Computed values

- chalcopyrite MgSnP2, (110)-oriented surface: HSE06, as a correction to r2SCAN (remark: about 0.4 eV less on a face of like energy) ionisation energy by HSE06 5.84 eV, electron affinity by HSE06 3.72 eV